DFT results

NH$_3$(a) → NH$_2$(a) + H(a) on the Rh(111) surface with a preadsorbed fluorine density of 11.9 atoms/nm² (1.01 nm² cell) was studied in RPBE//rev-vdW-DF2, where its activation energy from the adsorbed reactant equals 2.98 eV and its TS energy shift, covered minus clean surface, gas-referenced equals 0.48 eV.